Formula, Case, Method, Remark, Result
gaseous CH3NC(CH3)NCO, 10 Pa mixed with 100 Pa of N2, unimolecular rate theory on CCSD(T)//PBE0-D3(BJ), the same calculation in ωB97M-V missed its lab check on main-group rates; faster routes may be missing, base-10 logarithm of the total one-step unimolecular dissociation rate in s⁻¹ at 100 °C -11.6; base-10 logarithm of the total one-step unimolecular dissociation rate in s⁻¹ at 200 °C -6.1; base-10 logarithm of the total one-step unimolecular dissociation rate in s⁻¹ at 300 °C -2.6; base-10 logarithm of the total one-step unimolecular dissociation rate in s⁻¹ at 400 °C -0.1; temperature at which the overall one-step unimolecular dissociation rate reaches 0.01 s⁻¹ 320 °C
gaseous Al(CH3CH2CH2CH2)(CH3)2, 10 Pa mixed with 100 Pa of N2, unimolecular rate theory on r²SCAN-D4//PBE0-D3(BJ), the same calculation in ωB97M-V missed its lab check on main-group rates, base-10 logarithm of the total one-step unimolecular dissociation rate in s⁻¹ at 100 °C -1.6; base-10 logarithm of the total one-step unimolecular dissociation rate in s⁻¹ at 200 °C 1.5; base-10 logarithm of the total one-step unimolecular dissociation rate in s⁻¹ at 300 °C 3.6; base-10 logarithm of the total one-step unimolecular dissociation rate in s⁻¹ at 400 °C 5.0; temperature at which the overall one-step unimolecular dissociation rate reaches 0.01 s⁻¹ 90 °C
gaseous Al(C2H5)Cl2, 10 Pa mixed with 100 Pa of N2, unimolecular rate theory on ωB97M-V//PBE0-D3(BJ), this method missed its lab check on main-group rates, base-10 logarithm of the total one-step unimolecular dissociation rate in s⁻¹ at 100 °C -9.7; base-10 logarithm of the total one-step unimolecular dissociation rate in s⁻¹ at 200 °C -5.0; base-10 logarithm of the total one-step unimolecular dissociation rate in s⁻¹ at 300 °C -1.9; base-10 logarithm of the total one-step unimolecular dissociation rate in s⁻¹ at 400 °C 0.3; temperature at which the overall one-step unimolecular dissociation rate reaches 0.01 s⁻¹ 295 °C
gaseous Zr(N(CH3)2)3Cp, 10 Pa mixed with 100 Pa of N2, unimolecular rate theory on ωB97M(2)//PBE0-D3(BJ), the same calculation in ωB97M-V missed its lab check on main-group rates, base-10 logarithm of the total one-step unimolecular dissociation rate in s⁻¹ at 100 °C -9.7; base-10 logarithm of the total one-step unimolecular dissociation rate in s⁻¹ at 200 °C -3.7; base-10 logarithm of the total one-step unimolecular dissociation rate in s⁻¹ at 300 °C 0.2; base-10 logarithm of the total one-step unimolecular dissociation rate in s⁻¹ at 400 °C 2.3; temperature at which the overall one-step unimolecular dissociation rate reaches 0.01 s⁻¹ 240 °C
gaseous SiF(CH3)3, 10 Pa mixed with 100 Pa of N2, unimolecular rate theory on r²SCAN-D4//PBE0-D3(BJ), the same calculation in ωB97M-V missed its lab check on main-group rates; faster routes may be missing, base-10 logarithm of the total one-step unimolecular dissociation rate in s⁻¹ at 100 °C -32.5; base-10 logarithm of the total one-step unimolecular dissociation rate in s⁻¹ at 200 °C -21.6; base-10 logarithm of the total one-step unimolecular dissociation rate in s⁻¹ at 300 °C -14.6; base-10 logarithm of the total one-step unimolecular dissociation rate in s⁻¹ at 400 °C -9.6; temperature at which the overall one-step unimolecular dissociation rate reaches 0.01 s⁻¹ 650 °C
gaseous AlH3, 10 Pa mixed with 100 Pa of N2, unimolecular rate theory on CCSD(T)//PBE0-D3(BJ), the same calculation in ωB97M-V missed its lab check on main-group rates, base-10 logarithm of the total one-step unimolecular dissociation rate in s⁻¹ at 100 °C -26.2; base-10 logarithm of the total one-step unimolecular dissociation rate in s⁻¹ at 200 °C -18.4; base-10 logarithm of the total one-step unimolecular dissociation rate in s⁻¹ at 300 °C -13.3; base-10 logarithm of the total one-step unimolecular dissociation rate in s⁻¹ at 400 °C -9.7
gaseous Al(CH3CH(CH3)O)Cl2, 10 Pa mixed with 100 Pa of N2, unimolecular rate theory on r²SCAN-D4//PBE0-D3(BJ), the same calculation in ωB97M-V missed its lab check on main-group rates, base-10 logarithm of the total one-step unimolecular dissociation rate in s⁻¹ at 100 °C -4.1; base-10 logarithm of the total one-step unimolecular dissociation rate in s⁻¹ at 200 °C -0.2; base-10 logarithm of the total one-step unimolecular dissociation rate in s⁻¹ at 300 °C 2.5; base-10 logarithm of the total one-step unimolecular dissociation rate in s⁻¹ at 400 °C 4.1; temperature at which the overall one-step unimolecular dissociation rate reaches 0.01 s⁻¹ 150 °C
gaseous CH3F, 10 Pa mixed with 100 Pa of N2, unimolecular rate theory on CCSD(T)//PBE0-D3(BJ), the same calculation in ωB97M-V missed its lab check on main-group rates, base-10 logarithm of the total one-step unimolecular dissociation rate in s⁻¹ at 100 °C -43.5; base-10 logarithm of the total one-step unimolecular dissociation rate in s⁻¹ at 200 °C -31.6; base-10 logarithm of the total one-step unimolecular dissociation rate in s⁻¹ at 300 °C -23.9; base-10 logarithm of the total one-step unimolecular dissociation rate in s⁻¹ at 400 °C -18.5
gaseous Al(N(CH3)2)2(dmap), "10 Pa in 100 Pa of N2, dmap: 1-dimethylamino-2-propoxide", unimolecular rate theory on PBE0-D3(BJ), the same calculation in ωB97M-V missed its lab check on main-group rates, base-10 logarithm of the total one-step unimolecular dissociation rate in s⁻¹ at 100 °C -9.8; base-10 logarithm of the total one-step unimolecular dissociation rate in s⁻¹ at 200 °C -5.0; base-10 logarithm of the total one-step unimolecular dissociation rate in s⁻¹ at 300 °C -1.9; base-10 logarithm of the total one-step unimolecular dissociation rate in s⁻¹ at 400 °C 0.4; temperature at which the overall one-step unimolecular dissociation rate reaches 0.01 s⁻¹ 295 °C
gaseous AlH(CH3)Cl, 10 Pa mixed with 100 Pa of N2, unimolecular rate theory on ωB97M-V//PBE0-D3(BJ), this method missed its lab check on main-group rates, base-10 logarithm of the total one-step unimolecular dissociation rate in s⁻¹ at 100 °C -28.8; base-10 logarithm of the total one-step unimolecular dissociation rate in s⁻¹ at 200 °C -19.9; base-10 logarithm of the total one-step unimolecular dissociation rate in s⁻¹ at 300 °C -14.1; base-10 logarithm of the total one-step unimolecular dissociation rate in s⁻¹ at 400 °C -9.9; temperature at which the overall one-step unimolecular dissociation rate reaches 0.01 s⁻¹ 730 °C
gaseous SiI3OH, 10 Pa mixed with 100 Pa of N2, unimolecular rate theory on ωB97M(2)//PBE0-D3(BJ), the same calculation in ωB97M-V missed its lab check on main-group rates, base-10 logarithm of the total one-step unimolecular dissociation rate in s⁻¹ at 100 °C -18.8; base-10 logarithm of the total one-step unimolecular dissociation rate in s⁻¹ at 200 °C -12.0; base-10 logarithm of the total one-step unimolecular dissociation rate in s⁻¹ at 300 °C -7.6; base-10 logarithm of the total one-step unimolecular dissociation rate in s⁻¹ at 400 °C -4.6; temperature at which the overall one-step unimolecular dissociation rate reaches 0.01 s⁻¹ 515 °C
gaseous Al(CH3CH(CH3)O)(C2H5)2, 10 Pa in 100 Pa of N2, unimolecular rate theory on ωB97M-V//PBE0-D3(BJ), this method missed its lab check on main-group rates, base-10 logarithm of the total one-step unimolecular dissociation rate in s⁻¹ at 100 °C -8.9; base-10 logarithm of the total one-step unimolecular dissociation rate in s⁻¹ at 200 °C -4.2; base-10 logarithm of the total one-step unimolecular dissociation rate in s⁻¹ at 300 °C -1.2; base-10 logarithm of the total one-step unimolecular dissociation rate in s⁻¹ at 400 °C 1.0; temperature at which the overall one-step unimolecular dissociation rate reaches 0.01 s⁻¹ 270 °C
gaseous Al(CH3CH(CH2)CH3)I2, 10 Pa mixed with 100 Pa of N2, unimolecular rate theory on PBE0-D3(BJ), the same calculation in ωB97M-V missed its lab check on main-group rates, base-10 logarithm of the total one-step unimolecular dissociation rate in s⁻¹ at 100 °C -2.6; base-10 logarithm of the total one-step unimolecular dissociation rate in s⁻¹ at 200 °C 0.6; base-10 logarithm of the total one-step unimolecular dissociation rate in s⁻¹ at 300 °C 2.7; base-10 logarithm of the total one-step unimolecular dissociation rate in s⁻¹ at 400 °C 4.2; temperature at which the overall one-step unimolecular dissociation rate reaches 0.01 s⁻¹ 115 °C
gaseous Ti(N(CH3)2)3Cp, 10 Pa in 100 Pa of N2, unimolecular rate theory on PBE0-D3(BJ), the same calculation in ωB97M-V missed its lab check on main-group rates, base-10 logarithm of the total one-step unimolecular dissociation rate in s⁻¹ at 100 °C -3.5; base-10 logarithm of the total one-step unimolecular dissociation rate in s⁻¹ at 200 °C -0.1; base-10 logarithm of the total one-step unimolecular dissociation rate in s⁻¹ at 300 °C 2.1; base-10 logarithm of the total one-step unimolecular dissociation rate in s⁻¹ at 400 °C 3.7; temperature at which the overall one-step unimolecular dissociation rate reaches 0.01 s⁻¹ 140 °C
gaseous Al(CH3CH(CH2)CH3)2Cp, 10 Pa in 100 Pa of N2, unimolecular rate theory on r²SCAN-D4//PBE0-D3(BJ), the same calculation in ωB97M-V missed its lab check on main-group rates, base-10 logarithm of the total one-step unimolecular dissociation rate in s⁻¹ at 100 °C -3.5; base-10 logarithm of the total one-step unimolecular dissociation rate in s⁻¹ at 200 °C 0.1; base-10 logarithm of the total one-step unimolecular dissociation rate in s⁻¹ at 300 °C 2.4; base-10 logarithm of the total one-step unimolecular dissociation rate in s⁻¹ at 400 °C 4.1; temperature at which the overall one-step unimolecular dissociation rate reaches 0.01 s⁻¹ 135 °C
gaseous SiH3OCH(CH3)2, 10 Pa mixed with 100 Pa of N2, unimolecular rate theory on r²SCAN-D4//PBE0-D3(BJ), the same calculation in ωB97M-V missed its lab check on main-group rates, base-10 logarithm of the total one-step unimolecular dissociation rate in s⁻¹ at 100 °C -18.4; base-10 logarithm of the total one-step unimolecular dissociation rate in s⁻¹ at 200 °C -11.7; base-10 logarithm of the total one-step unimolecular dissociation rate in s⁻¹ at 300 °C -7.2; base-10 logarithm of the total one-step unimolecular dissociation rate in s⁻¹ at 400 °C -4.1; temperature at which the overall one-step unimolecular dissociation rate reaches 0.01 s⁻¹ 485 °C
gaseous SiHF3, 10 Pa mixed with 100 Pa of N2, unimolecular rate theory on PBE0-D3(BJ), the same calculation in ωB97M-V missed its lab check on main-group rates, base-10 logarithm of the total one-step unimolecular dissociation rate in s⁻¹ at 100 °C -35.0; base-10 logarithm of the total one-step unimolecular dissociation rate in s⁻¹ at 200 °C -24.6; base-10 logarithm of the total one-step unimolecular dissociation rate in s⁻¹ at 300 °C -17.9; base-10 logarithm of the total one-step unimolecular dissociation rate in s⁻¹ at 400 °C -13.2
gaseous Al(CH3CH(CH2)CH3)2(acac), "10 Pa in 100 Pa of N2, acac: acetylacetonate", unimolecular rate theory on r²SCAN-D4//PBE0-D3(BJ), the same calculation in ωB97M-V missed its lab check on main-group rates, base-10 logarithm of the total one-step unimolecular dissociation rate in s⁻¹ at 100 °C -12.7; base-10 logarithm of the total one-step unimolecular dissociation rate in s⁻¹ at 200 °C -7.2; base-10 logarithm of the total one-step unimolecular dissociation rate in s⁻¹ at 300 °C -3.5; base-10 logarithm of the total one-step unimolecular dissociation rate in s⁻¹ at 400 °C -0.7; temperature at which the overall one-step unimolecular dissociation rate reaches 0.01 s⁻¹ 350 °C
gaseous Al(CH2CHCH2)(N(CH3)2)2, 10 Pa mixed with 100 Pa of N2, unimolecular rate theory on r²SCAN-D4//PBE0-D3(BJ), the same calculation in ωB97M-V missed its lab check on main-group rates, base-10 logarithm of the total one-step unimolecular dissociation rate in s⁻¹ at 100 °C -7.4; base-10 logarithm of the total one-step unimolecular dissociation rate in s⁻¹ at 200 °C -3.1; base-10 logarithm of the total one-step unimolecular dissociation rate in s⁻¹ at 300 °C -0.3; base-10 logarithm of the total one-step unimolecular dissociation rate in s⁻¹ at 400 °C 1.7; temperature at which the overall one-step unimolecular dissociation rate reaches 0.01 s⁻¹ 235 °C
gaseous SiH2Br2, 10 Pa in 100 Pa of N2, unimolecular rate theory on PBE0-D3(BJ), the same calculation in ωB97M-V missed its lab check on main-group rates, base-10 logarithm of the total one-step unimolecular dissociation rate in s⁻¹ at 100 °C -24.1; base-10 logarithm of the total one-step unimolecular dissociation rate in s⁻¹ at 200 °C -16.2; base-10 logarithm of the total one-step unimolecular dissociation rate in s⁻¹ at 300 °C -11.2; base-10 logarithm of the total one-step unimolecular dissociation rate in s⁻¹ at 400 °C -7.7; temperature at which the overall one-step unimolecular dissociation rate reaches 0.01 s⁻¹ 675 °C
gaseous cyclo[C(CH3)CH2CH2CH2CH], 10 Pa mixed with 100 Pa of N2, unimolecular rate theory on CCSD(T)//PBE0-D3(BJ), the same calculation in ωB97M-V missed its lab check on main-group rates; faster routes may be missing, base-10 logarithm of the total one-step unimolecular dissociation rate in s⁻¹ at 100 °C -22.2; base-10 logarithm of the total one-step unimolecular dissociation rate in s⁻¹ at 200 °C -14.8; base-10 logarithm of the total one-step unimolecular dissociation rate in s⁻¹ at 300 °C -9.9; base-10 logarithm of the total one-step unimolecular dissociation rate in s⁻¹ at 400 °C -6.5; temperature at which the overall one-step unimolecular dissociation rate reaches 0.01 s⁻¹ 605 °C
gaseous Al(CH3CH(CH2)CH3)2(EtCp), 10 Pa mixed with 100 Pa of N2, unimolecular rate theory on ωB97M(2)//PBE0-D3(BJ), the same calculation in ωB97M-V missed its lab check on main-group rates, base-10 logarithm of the total one-step unimolecular dissociation rate in s⁻¹ at 100 °C -7.3; base-10 logarithm of the total one-step unimolecular dissociation rate in s⁻¹ at 200 °C -3.0; base-10 logarithm of the total one-step unimolecular dissociation rate in s⁻¹ at 300 °C -0.1; base-10 logarithm of the total one-step unimolecular dissociation rate in s⁻¹ at 400 °C 1.9; temperature at which the overall one-step unimolecular dissociation rate reaches 0.01 s⁻¹ 230 °C
gaseous Co(iPr-amd)2, "10 Pa in 100 Pa of N2, iPr-amd: N,N'-diisopropylacetamidinate", unimolecular rate theory on PBE0-D3(BJ), the same calculation in ωB97M-V missed its lab check on main-group rates, base-10 logarithm of the total one-step unimolecular dissociation rate in s⁻¹ at 100 °C -13.6; base-10 logarithm of the total one-step unimolecular dissociation rate in s⁻¹ at 200 °C -6.1; base-10 logarithm of the total one-step unimolecular dissociation rate in s⁻¹ at 300 °C -2.0; base-10 logarithm of the total one-step unimolecular dissociation rate in s⁻¹ at 400 °C 0.3; temperature at which the overall one-step unimolecular dissociation rate reaches 0.01 s⁻¹ 300 °C
gaseous SiCl(CH3)3, 10 Pa in 100 Pa of N2, unimolecular rate theory on r²SCAN-D4//PBE0-D3(BJ), the same calculation in ωB97M-V missed its lab check on main-group rates; faster routes may be missing, base-10 logarithm of the total one-step unimolecular dissociation rate in s⁻¹ at 100 °C -28.0; base-10 logarithm of the total one-step unimolecular dissociation rate in s⁻¹ at 200 °C -18.4; base-10 logarithm of the total one-step unimolecular dissociation rate in s⁻¹ at 300 °C -12.8; base-10 logarithm of the total one-step unimolecular dissociation rate in s⁻¹ at 400 °C -8.5; temperature at which the overall one-step unimolecular dissociation rate reaches 0.01 s⁻¹ 620 °C